DFT results

According to DD-PBE0 on HSE06 geometries, the Ge_Zr–Ge_Zr pair in monoclinic zirconia (space group #14) (charge +1, spin 1/2, about Ci symmetry, nucleus: Zr with 7 O at 2.04 to 2.29 Å, 4.81 Å from the atom with the most spin, mean of 2 alike) (remark: the isotropic part lacks core polarization) has a b(⁹¹Zr) (axial hf coupling, A∥ = a + 2b) of -0.02 MHz.